Calculated properties

When MgHgZn4Te6 (P3m1) is calculated with DFT-LDA, the harmonic average of the effective mass of holes over crystal directions is 0.223 mₑ.
We ran SCAN+rVV10 on Ir21B6Sn2 (Fm-3m, No. 225) (at 5 GPa) and found that its density of states N(E) averaged over approximately E_F ± 0.4 eV is 0.583 states/eV per atom.
When C4H2N4S4 (C2/c, No. 15) (at 4.5 GPa) is calculated with HSE06+D3 (remark: doubtful), the harmonic average of the effective mass of holes over crystal directions is 2.710 mₑ.
When CdGeAs2 (P-4m2, No. 115) is calculated with DFT (PBEsol), the calculated density is 5.512 g/cm3, the nearest-neighbor distance averaged over all atoms is 2.515 Å, the lattice parameter a is 4.075 Å, the unit cell dimension c is 6.075 Å and the average of the 4 shortest interatomic distances from the Cd site is 2.596 Å. As measured, CdGeAs2 (chalcopyrite, I-42d) has a density of 5.6 g/cm³ (298 K, crystalline).
When SrHfN2O8 (P-3, No. 147) is calculated with DFT (PBEsol), the harmonic average of the effective mass of holes over crystal directions is 1.632 mₑ and the median energy of optical excitations is 9.240 eV.
We ran r2SCAN meta-GGA on MgZnC (P-43m, No. 215) and found that its cell volume per atom is 12.2 Å³/atom.
We ran r2SCAN meta-GGA on La6InSe8 (Fm-3m, No. 225) and found that its calculated band-gap energy is 0.00 eV.
We ran DFT-LDA on HfZr2Mn3 (P-3m1) (spins ferromagnetic) and found that its spin polarization near the Fermi level is -55.89 % and its maximum local spin moment is 1.154 μ_B.
We ran optPBE-vdW on Ca3Y (P4/mmm, No. 123) and found that its density of states N(E) averaged over approximately E_F ± 0.2 eV is 1.864 states/eV per atom, its mean Fermi velocity ⟨v_F⟩ is 1.656 10⁵ m/s and its total energy with respect to the P4/nmm structure is 55.39 meV per atom.
When La3CuTiS7 (P63, No. 173) is calculated with sX-LDA, the calculated E_g^dir is 2.472 eV.
When Hf8Si (I4/mmm, No. 139) is calculated with MACE-MPA-0 (machine-learned potential), the isotropic shear modulus μ (Hill approximation) is 36.72 GPa, the Hill-averaged Young's modulus is 100.1 GPa, the C11 is 167.6 GPa, the C12 is 87.38 GPa, the C13 is 109.8 GPa and the C33 is 144.8 GPa.
We ran MS1 on chlorothiazide (C7H6ClN3O4S2) (P1, No. 1) (+0.5% biaxial strain in the (001) plane) and found that its calculated band-gap energy is 3.84 eV.
When Ba2CaRuO6 (I4/m, No. 87) is calculated with r2SCAN meta-GGA (remark: not the ground state), the density of states N(E) averaged over approximately E_F ± 0.2 eV is 0.494 states/eV per atom, the spin polarization near the Fermi level is 100 % and the maximum local spin moment is 1.399 μ_B.
We ran HSE06 hybrid DFT on Ca3PBrCl2 (P4/mmm) and found that its cell volume per atom is 27.4 Å³/atom.
When Ca4Zn2N2BiSb (P4/mmm, No. 123) is calculated with HSE06 hybrid DFT, the density of states N(E) averaged over approximately E_F ± 0.2 eV is 0.066 states/eV per atom.
When NbRuSi (P-62m, No. 189) is calculated with mBEEF, the density of states N(E) averaged over approximately E_F ± 0.2 eV is 0.693 states/eV per atom.
We ran r2SCAN meta-GGA on AgNi (P4/mmm, No. 123) and found that its reflectance at 589 nm is 55.09 %, its refractive index at 589 nm is 2.252, its k at 589 nm is 3.079, its refractive index at 193 nm is 1.198 and its k at 193 nm is 1.417.
We ran PET-OMat-S (machine-learned potential) on CoAgInBi (Pmn21, No. 31) and found that its isotropic shear modulus μ (Hill approximation) is 23.15 GPa, its Hill-averaged Young's modulus is 62.11 GPa, its Poisson's ratio from the Hill-averaged bulk and shear moduli is 0.341, its isotropic aggregate V_P is 3.159 km s⁻¹, its aggregate shear-wave velocity V_S is 1.550 km s⁻¹ and its Debye temperature derived from elastic moduli is 187.4 K.
When MgZnLa2Sn2 (Immm) is calculated with SOGGA, the calculated band-gap energy is 0.00 eV.
We ran EAM (force field) on Ni7Pt2 (P-62m) and found that its isotropic shear modulus μ (Hill approximation) is 41.62 GPa, its Hill-averaged Young's modulus is 116.0 GPa, its C11 is 264.2 GPa, its C12 is 155.7 GPa, its C13 is 120.5 GPa and its C33 is 316.3 GPa.
We ran HSE06 hybrid DFT on Hf2Ti4PtSb (Pm, No. 6) and found that its cell volume per atom is 17.9 Å³/atom.
When Ta2MoRu8Ni (P3m1, No. 156) is calculated with PET-OMat-S (machine-learned potential), the cell volume per atom is 14.8 Å³/atom.
We ran BEEF-vdW on SnPb4CGe4 (I-4m2) and found that its density of states N(E) averaged over approximately E_F ± 0.2 eV is 0.215 states/eV per atom.
We ran HSE06 hybrid DFT on SnCd4Se4Te (R3m, No. 160) (+2.4% biaxial strain in the (0001) plane) and found that its calculated band-gap energy is 0.00 eV.